{"formula": "dissociation of adsorbed CH₃C(CH)CH₃ into adsorbed CH₃C(C)CH₃ and H on Ru(0001)", "xc": "rev-vdW-DF2", "remark": "not checked against measurements", "reaction energy (each species adsorbed separately) [eV]": -0.51}
{"formula": "the reaction Ti(N(CH3)2)Cl2* → TiCl2* + N(CH3)2* on Si-terminated C54-TiSi2(111)", "xc": "rev-vdW-DF2", "remark": "this method puts whole depositions too far uphill", "reaction energy (each species adsorbed separately) [eV]": 0.09}
{"formula": "dissociation of MoO(NH)Cl₂* into MoOCl₂* and NH* on Mo/N-terminated β-Mo₂N(001)", "xc": "r2SCAN+rVV10//rev-vdW-DF2", "remark": "this method puts whole depositions too far uphill", "reaction energy (each species adsorbed separately) [eV]": 0.53}
{"formula": "the reaction SiHSiH* → 2 SiH* on Mo(321)", "xc": "optB88-vdW//rev-vdW-DF2", "remark": "not checked against measurements", "reaction energy (each species adsorbed separately) [eV]": -0.25}
{"formula": "amorphous SiO₂ surface with an OH density of 4.1 nm⁻²", "case": "reaction W(CO)6 → W(CO)5* + CO, 1.45 nm² cell", "xc": "rev-vdW-DF2//r2SCAN+rVV10", "remark": "not checked against measurements; one patch of a glass that a learned potential made; the slab has a lower form", "reaction energy (from the separated reactants to the adsorbed products) [eV]": 0.46, "reaction energy (from the separated reactants to the separated products) [eV]": 0.54, "desorption energy of the gaseous product [eV]": 0.09}
{"formula": "bare amorphous HfO2", "case": "ligand transfer O* + SF4 → O-SF3* + F*, which hands F to a top Hf atom (originally bonded to 5 O), 1.19 nm² cell", "xc": "HSE06-D3(BJ)//r2SCAN+rVV10", "remark": "not checked against measurements; one patch of a glass that a learned potential made", "reaction energy (from the separated reactants to the product) [eV]": -2.74}
{"formula": "mono-H-terminated Si(111), one H per top-layer Si", "case": "etch step (*Si)SiCl3 + H(g) → *Si• + SiHCl3(g) (H• breaking the last Si-Si back bond), 1.15 nm² cell", "xc": "HSE06-D3(BJ)//r2SCAN+rVV10 with a ωB97M-V cluster correction", "remark": "not checked against measurements", "reaction energy (from the separated reactants to the separated products) [eV]": -0.73, "reaction energy (from the separated reactants to the adsorbed products, before desorption) [eV]": -1.13, "desorption energy of the gaseous product [eV]": 0.40}
{"formula": "organosilicate glass (SiCOH) with CH2 as a quarter of its bridges (modelled as Si32C16O48H32)", "case": "reaction Si-O + HCl → Si-Cl + H-O of one molecule with one Si-O bond, lowest found in a search over such bonds", "xc": "rev-vdW-DF2 on r2SCAN+rVV10 geometries", "remark": "the same calculation in r2SCAN+rVV10 missed its lab check on reaction energies; the glass is a bond-switching model", "reaction energy (from the free gas and the empty glass, negative if favourable) [eV]": 0.12}
{"formula": "Si₃₆N₂₂C₂₈H₅₄ model of a-SiCN:H at 39 at% H", "case": "reaction Si-C + H2 → Si-H + H-C of one molecule with one Si-C bond, at one 1.85 Å bond picked as typical, with the attacked Si bonded to 1 H, 1 N and 2 C, and the leaving C to 1 H and 3 Si at angles of 106°, 110° and 116° to the bond", "xc": "r2SCAN on r2SCAN+rVV10 geometries", "remark": "the same calculation in r2SCAN+rVV10 missed its lab check on reaction energies; the glass is a bond-switching model", "reaction energy (from the free gas and the empty glass, negative if favourable) [eV]": 1.64}
{"formula": "dissociation of adsorbed CH₃OH into adsorbed CH₂OH and H on Ir(211)", "xc": "optB88-vdW//rev-vdW-DF2", "remark": "not checked against measurements", "reaction energy (each species adsorbed separately) [eV]": -0.69}
{"formula": "a-SiO₂ with OH:Si = 1:6 (Si₃₆O₇₅H₆ cell)", "case": "reaction Si-O + H2 → Si-H + H-O of one molecule with one Si-O bond, at one 1.62 Å bond picked as typical, with the attacked Si bonded to 4 O, and the leaving O to 2 Si at an angle of 131° to the bond", "xc": "rev-vdW-DF2 on r2SCAN+rVV10 geometries", "remark": "the same calculation in r2SCAN+rVV10 missed its lab check on reaction energies; the glass is a bond-switching model", "reaction energy (from the free gas and the empty glass, negative if favourable) [eV]": 1.21}
{"formula": "reaction HCl* → Cl* + H* on Si-terminated ZrSi2(021) (axes c < a < b)", "xc": "r2SCAN+rVV10//rev-vdW-DF2", "remark": "not checked against measurements", "reaction energy (each species adsorbed separately) [eV]": -2.19}